Simulation summary

isolated He⁰–Nb⁰ atom pair, lowest electronic state identified | scalar-relativistic r²SCAN | energy of the highest occupied orbital at an internuclear distance of 0.07 Å -4.43 eV | energy of the highest occupied orbital at an internuclear distance of 0.1 Å -4.41 eV | energy of the highest occupied orbital at an internuclear distance of 0.125 Å -4.41 eV | energy of the highest occupied orbital at an internuclear distance of 0.15 Å -4.43 eV | energy of the highest occupied orbital at an internuclear distance of 0.2 Å -4.51 eV | energy of the highest occupied orbital at an internuclear distance of 0.25 Å -4.56 eV
amorphous In-Ga-Zn oxide (In:Ga:Zn = 5:1:6), O atom (bonded to 3 In; 2.97 Å from the defect) at interstitial H (charge -1; as a hydroxyl; nearest metals Zn at 2.3 Å, In at 2.6 Å, In at 2.8 Å, Zn at 2.9 Å and In at 2.9 Å) | DFT (r2SCAN) (remark: not checked against measurements; a learned potential made the glass; it may ionize in a larger cell; metals trap two of the electrons, and in HSE06 such forms are almost never as stable as charge +1; without the cell's charged background, about 0.2 eV higher per unit of positive charge; with the core hole its sign may differ) | initial-state O 1s core-level shift (CLS) from the mean O binding energy in the defect-free film 0.02 eV | initial-state O 1s core-level binding energy shift relative to the same atom in the defect-free structure 0.03 eV
oxidative attack of ClO⁻ on the Si–Si bond of the SiH2(SiH3)–SiH3 cluster model of Si in water, 3 more waters included explicitly, 1 mol dm⁻³ etchant, oxidation proceeds stepwise | PBE0-D3(BJ)/SMD//B3LYP-D4 (remark: this method missed its lab check; the change with temperature is unreliable) | base-10 logarithm of the per-bond Eyring rate in s⁻¹ at 80 °C and an etchant concentration of 1 mol L⁻¹ 3.2
α-quartz GeO2 (P3121), Sn on Ge's site | DD-RSH-CAM (remark: the carriers may be the host's own; a charge may not be stable) | most positive stable charge 2 e
hydroxylated wurtzite ZnO(0001), with 5.6 bridging OH per nm², Cl atom (in ClMoO2; bonded to Mo, and to Zn of the surface) of the adsorbed product of the step O-H* + MoO2Cl2 → O-MoO2Cl* + HCl, coverage 0.92 per nm² | HSE06 ΔSCF on r²SCAN+rVV10 geometries (remark: its lab check passed, but had no case like this; the slab has an unscreened polarization field; the slab's own field lowers the top's lines by roughly 0.2 eV against the substrate's; the product may have lower forms) | chlorine 2p3/2 ionisation energy referred to the adsorbate-free surface's vacuum level after calibration against a single measured line 201.76 eV
gaseous GaClBr2, name: dibromochlorogallium | ωB97M-V//ωB97X-D3(BJ) (remark: not checked against measurements) | adiabatic ionisation energy 10.51 eV | EA_v 0.64 eV | EA_adiab 2.00 eV | vertical photodetachment energy of the anion 3.21 eV
dissociation step *CH3C(C)(CH2)NH2 → *CH3C(CH2)NH2 + *C on the (0001) facet of Co | rev-vdW-DF2 (remark: this method missed its lab check) | barrier height from the adsorbed reactant to the transition state 0.58 eV
gas-phase reaction Pt(MeCp)Me3 + HF → PtMe3F + MeCpH | transition-state theory on ωB97M-V//PBE0-D3(BJ) (remark: not checked against measurements; the saddle lies below the separated products; the barrier from the reactants' complex may be much higher) | lg(k′/s⁻¹) at 200 °C and 100 Pa coreactant partial pressure, pseudo-first-order -5.0 | lg(k′/s⁻¹) at 300 °C and 100 Pa coreactant partial pressure, pseudo-first-order -3.5 | lg(k′/s⁻¹) at 400 °C and 100 Pa coreactant partial pressure, pseudo-first-order -2.6